Computed values

According to HSE06 ΔSCF on r2SCAN+rVV10 geometries, a surface O atom (bonded to H and 2 Hf; 0.1 Å above the adsorbate-free surface's top heavy atom) beside reacted EtCOOH (split into C3H5O2 (on Hf) and H (on O)) on clean m-HfO2(-111) (0.76 nm⁻² coverage) (remark: its lab check passed, but had no case like this; other products may be lower) has an O 1s BE (vs. E_vac of the adsorbate-free surface, one-point calibration to experiment) of 537.24 eV and an O 1s CLS relative to the substrate component of 1.76 eV.